First-principles data

Sn_6 cluster on the clean ZrN(100) surface, unreacted with the surface / RPBE (remark: the same calculation in r2SCAN+rVV10 missed its lab check; the program warned about an electronic state; the flat form isn't level) / energy of the heaped or upright form relative to the flat-lying form: 0.30 eV
Mo(110)-supported Re5 cluster, unreacted with the surface / DFT (PBEsol) (remark: the same calculation in r2SCAN+rVV10 missed its lab check) / energy of the heaped or upright form relative to the flat-lying form: 0.81 eV